With r²SCAN with spin–orbit coupling, we obtain for Sr4PBr5 (space group C2/m) a valence spin splitting of 0.00 meV, a valence spin splitting coefficient α of 0.00 eV Å, a conduction spin splitting of 0.00 meV and a conduction spin splitting coefficient α of 0.00 eV Å.
With r²SCAN with spin–orbit coupling, we obtain for SrAs2O4 (space group C2/m) a valence spin splitting of 0.00 meV, a valence spin splitting coefficient α of 0.00 eV Å, a conduction spin splitting of 0.00 meV and a conduction spin splitting coefficient α of 0.00 eV Å.
With r²SCAN with spin–orbit coupling, we obtain for CsTlRuBr6 (space group P312) a valence spin splitting of 90 meV, a valence spin splitting coefficient α of 0.33 eV Å, a conduction spin splitting of 31 meV and a conduction spin splitting coefficient α of 0.19 eV Å.
Calculations on BaSr2O3 (space group Immm) with r²SCAN with spin–orbit coupling yield a valence spin splitting of 0.00 meV, a valence spin splitting coefficient α of 0.00 eV Å, a conduction spin splitting of 0.00 meV and a conduction spin splitting coefficient α of 0.00 eV Å.
With r²SCAN with spin–orbit coupling, we obtain for bismuth sulphate (space group R-3c) a valence spin splitting of 0.00 meV, a valence spin splitting coefficient α of 0.00 eV Å, a conduction spin splitting of 0.00 meV and a conduction spin splitting coefficient α of 0.00 eV Å.
Calculations on C3H5NS2 (space group P-1) with r²SCAN with spin–orbit coupling yield a valence spin splitting of 0.00 meV, a valence spin splitting coefficient α of 0.00 eV Å, a conduction spin splitting of 0.00 meV and a conduction spin splitting coefficient α of 0.00 eV Å.
Calculations on Ba2Ti6O11N2 (space group Cm) with r²SCAN with spin–orbit coupling yield a valence spin splitting of 0.00 meV and a conduction spin splitting of 0.00 meV.
With r²SCAN with spin–orbit coupling, we obtain for RaCaOsO6 (space group P312) a valence spin splitting of 4 meV, a valence spin splitting coefficient α of 0.10 eV Å, a conduction spin splitting of 2 meV and a conduction spin splitting coefficient α of 0.07 eV Å.
Calculations on TlHgBr2F (space group P2_1/m) with r²SCAN with spin–orbit coupling yield a valence spin splitting of 0.00 meV, a valence spin splitting coefficient α of 0.00 eV Å, a conduction spin splitting of 0.00 meV and a conduction spin splitting coefficient α of 0.00 eV Å.
Calculations on NaTl2F3 (space group Immm) with r²SCAN with spin–orbit coupling yield a valence spin splitting of 0.00 meV, a valence spin splitting coefficient α of 0.00 eV Å, a conduction spin splitting of 0.00 meV and a conduction spin splitting coefficient α of 0.00 eV Å.
Calculations on Fr2SiS4 (space group C2/m) with r²SCAN with spin–orbit coupling yield a valence spin splitting of 0.00 meV, a valence spin splitting coefficient α of 0.00 eV Å, a conduction spin splitting of 0.00 meV and a conduction spin splitting coefficient α of 0.00 eV Å.
Calculations on LaAg2InF8 (space group P2/m) with r²SCAN with spin–orbit coupling yield a valence spin splitting of 0.00 meV, a valence spin splitting coefficient α of 0.00 eV Å, a conduction spin splitting of 0.00 meV and a conduction spin splitting coefficient α of 0.00 eV Å.
Calculations on CaZnPF (space group P4/nmm) with r²SCAN with spin–orbit coupling yield a valence spin splitting of 0.00 meV, a valence spin splitting coefficient α of 0.00 eV Å, a conduction spin splitting of 0.00 meV and a conduction spin splitting coefficient α of 0.00 eV Å.
Calculations on KPaTeO6 (space group P-31c) with r²SCAN with spin–orbit coupling yield a valence spin splitting of 0.00 meV, a valence spin splitting coefficient α of 0.00 eV Å, a conduction spin splitting of 0.00 meV and a conduction spin splitting coefficient α of 0.00 eV Å.
With r²SCAN with spin–orbit coupling, we obtain for strontium tellurate (space group P2/c) a valence spin splitting of 0.00 meV, a valence spin splitting coefficient α of 0.00 eV Å, a conduction spin splitting of 0.00 meV and a conduction spin splitting coefficient α of 0.00 eV Å.
Calculations on C12H8B2Br2O2 (space group P2_1/c) with r²SCAN with spin–orbit coupling yield a valence spin splitting of 0.00 meV, a valence spin splitting coefficient α of 0.00 eV Å, a conduction spin splitting of 0.00 meV and a conduction spin splitting coefficient α of 0.00 eV Å.